DFT results

crystal & symmetry & case & method & remark & calculated VBM–CBM gap [eV] & measured \\
\hline
Hg₂Sn₂SSeTe₂ & No. 160 & - & BEEF-vdW & - & 0.00 & - \\
C₁₁H₂₀N₂Te₃ & No. 1 & - & M06-2X & - & 4.21 & - \\
C14H4Se12 & P21 & - & mTASK & - & 1.86 & - \\
Al₂Mg₂Se₃Te₂ & No. 164 & - & DD-r2SCANH & - & 3.05 & - \\
Mg₃Cd₅S₇Te & No. 8 & - & HSE06 hybrid DFT & - & 2.38 & - \\
Al₅Mn₂Mo & No. 139 & -3% [100] uniaxial strain & SCAN+rVV10 & - & 0.00 & - \\
TiIr2B4 & Immm & on the lattice of TiCo2B4 & r2SCAN meta-GGA & - & 0.00 & - \\
wurtzite indium antimonide & - & -1.2% [0001] uniaxial strain & HSE12s & - & 0.49 & unstrained InSb (cubic, F-43m): band gap = 0.18 eV (300 K) \\
PdSrCl₆ & No. 166 & - & r2SCAN0 & - & 2.78 & - \\
Ba₂CN₂Cl₂ & No. 12 & - & HSE06 hybrid DFT & - & 5.31 & - \\
GaAl₅In₂Te₄S₄ & No. 8 & (100) plane strained biaxially by +1.2% & HSE06+D3 & - & 0.83 & - \\
SnPb₃O & No. 221 & - & DFT (PBEsol) & - & 0.00 & - \\
Zn₄Au₅Ge & No. 123 & under 8 GPa & HISS & - & 0.00 & - \\
BiSnGa & No. 107 & (100) plane strained biaxially by +0.5% & HSE06 hybrid DFT & - & 0.00 & - \\
AlMnSc & No. 74 & - & BEEF-vdW & - & 0.00 & - \\
ZrSeTe & I212121 & +1% uniaxial strain along [010] & evGW0@r2SCAN & - & 2.36 & - \\
TaSiC2 & P3m1 & - & DFT-LDA & - & 0.00 & - \\
Zn₂Mg₄S₃Te₃ & No. 156 & - & AM05 & - & 1.53 & - \\
MgCu2SnS4 & P-42m & - & HSE06 hybrid DFT & - & 1.39 & MgCu2SnS4 (I-42m): band gap = 1.6 eV \\
Be2Zn2STe3 & Pmm2 & - & HSE06 hybrid DFT & - & 2.38 & - \\
ZrPt₂TeSe₅ & No. 8 & - & HSE06 hybrid DFT & doubtful: it relaxed to a cell whose proportions differ from the given one's by over 8% & 1.21 & - \\
C₅H₆N₂O₅ & No. 2 & - & DD-RSH-CAM & - & 5.29 & - \\
H6SeSBr2 & R3m & -0.5% biaxial strain in the (0001) plane & sX-LDA & - & 4.92 & - \\
In₈La₂SrBa₅ & No. 139 & (100) plane strained biaxially by +2% & vdW-DF & - & 0.00 & - \\